Calculated properties

At the r²SCAN level, the Lu_Hf–Ti_Hf pair in monoclinic HfO2 shows a lowest energy found at a separation of 4.54 Å relative to the nearest-neighbor pair (charge state -1) of 0.13 eV.

According to r²SCAN, the Li_Mg–Sc_Mg pair in MgO (Fm-3m) has a lowest energy found at a separation of 4.21 Å relative to the nearest-neighbor pair (charge state 0) of 0.12 eV.

According to r²SCAN, the F_O–Y_Ge pair in α-quartz GeO2 (P3121) has a lowest energy found at a separation of 3.39 Å relative to the nearest-neighbor pair (charge state 0) of 1.12 eV, a lowest energy found at a separation of 3.42 Å relative to the nearest-neighbor pair (charge state 0) of 1.43 eV, a lowest energy found at a separation of 3.63 Å relative to the nearest-neighbor pair (charge state 0) of 1.25 eV and a lowest energy found at a separation of 4.08 Å relative to the nearest-neighbor pair (charge state 0) of 1.24 eV.

At the r²SCAN level, the F_O–F_O pair in rhombohedral perovskite LaAlO3 shows a lowest energy found at a separation of 5.37 Å relative to the nearest-neighbor pair (charge state +2) of -0.10 eV.

According to r²SCAN, the F_O–Hf_Y pair in C-type Y2O3 has a lowest energy found at a separation of 4.0 Å relative to the nearest-neighbor pair (charge state +2) of -0.15 eV, a lowest energy found at a separation of 4.22 Å relative to the nearest-neighbor pair (charge state +2) of -0.16 eV, a lowest energy found at a separation of 4.47 Å relative to the nearest-neighbor pair (charge state +2) of -0.19 eV, a lowest energy found at a separation of 4.49 Å relative to the nearest-neighbor pair (charge state +2) of -0.18 eV, a lowest energy found at a separation of 4.5 Å relative to the nearest-neighbor pair (charge state +2) of -0.16 eV and a lowest energy found at a separation of 4.51 Å relative to the nearest-neighbor pair (charge state +2) of -0.16 eV.

According to r²SCAN, the Al_Ga–Be_Ga pair in monoclinic Ga2O3 has a lowest energy found at a separation of 4.47 Å relative to the nearest-neighbor pair (charge state -1) of -0.04 eV.

At the r²SCAN level, Al on Si's site next to Ge on Si's site in diamond cubic Si (Fd-3m) shows a lowest energy found at a separation of 3.85 Å relative to the nearest-neighbor pair (charge state -1) of 0.08 eV, a lowest energy found at a separation of 4.52 Å relative to the nearest-neighbor pair (charge state -1) of 0.06 eV and a lowest energy found at a separation of 5.45 Å relative to the nearest-neighbor pair (charge state -1) of 0.06 eV.

According to r²SCAN, the Al_Si–B_Si pair in beta-Si3N4 (P63/m) has a lowest energy found at a separation of 3.89 Å relative to the nearest-neighbor pair (charge state -2) of -0.08 eV.